1. the gas-phase ligand exchange Zr(CH3)2F2 + Al(CH3)3 → Zr(CH3)3F + Al(CH3)2F: ωB97X-D3(BJ) Zr-C distance (new bond in the first product) 2.21 Å, Zr-C Mayer bond order (new bond in the first product) 1.00, Hirshfeld charge on the Zr in the first product 0.82 e, Al-F distance (new bond in the second product) 1.67 Å, Al-F Mayer bond order (new bond in the second product) 1.06, Hirshfeld charge on the Al in the second product 0.65 e